Simulation summary

1. K₄PbI₆ in Pbam: DFT-PBEsol longest Pb bond length in the first coordination shell 3.219 Å
2. PbGe3Si2N8 in Pm, -2.4% uniaxial strain along [010]: DFT-PBE longest Pb bond length in the first coordination shell 2.173 Å, mean strain normal to the load axis 0.414 %
3. Na₂Au₂PbGe in Cm, +4.5% (001) biaxial strain: DFT-PBE longest Pb bond length in the first coordination shell 2.992 Å, strain along the (001) plane normal -4.535 %
4. ScPb₂NbO₆ in Amm2, -1% (100) biaxial strain: DFT-PBE longest Pb bond length in the first coordination shell 2.476 Å, strain along the (100) plane normal 0.687 %
5. Pb₂Sn₂SeSTe₂ in Pm, +1% (001) biaxial strain: DFT-PBE longest Pb bond length in the first coordination shell 3.445 Å, strain along the (001) plane normal -1.094 %
6. Cs₂PbO₃ in Cmcm, +2% (001) biaxial strain: DFT-PBEsol longest Pb bond length in the first coordination shell 2.198 Å, strain along the (001) plane normal -0.886 %
7. CaZrPd2Pb in Cmmm, at 2 GPa: DFT-PBEsol longest Pb bond length in the first coordination shell 3.493 Å, ΔV/V -2.114 %
8. PbSi2Ge3 in Cm, +0.75% biaxial strain in the (100) plane: DFT-PBEsol longest Pb bond length in the first coordination shell 2.707 Å, strain along the (100) plane normal -0.686 %
9. Pb₃F₅I in Cmc2₁, at 4.5 GPa: DFT-PBEsol longest Pb bond length in the first coordination shell 2.938 Å, ΔV/V -8.201 %
10. PbTiO₃ in Amm2, +0.75% (001) biaxial strain: DFT-PBE longest Pb bond length in the first coordination shell 2.632 Å, strain along the (001) plane normal -0.506 %
11. Pb₈S₃Se₅ in Pm, -0.8% (001) biaxial strain: rev-vdW-DF2 longest Pb bond length in the first coordination shell 3.137 Å, strain along the (001) plane normal 0.137 %
12. SrPbZr₂O₆ in Pmm2, -3.6% axial strain in the [010] direction: DFT-PBE longest Pb bond length in the first coordination shell 2.517 Å, mean strain normal to the load axis 1.589 %